Calculated properties

Within DFT-PBEsol, Na2HgO2 (I4/mmm) (-3% biaxial strain in the (001) plane) (remark: doubtful) is found to have a shortest distance from Hg to its first shell of neighbours of 1.976 Å and a longest distance from Hg to its first shell of neighbours of 1.976 Å.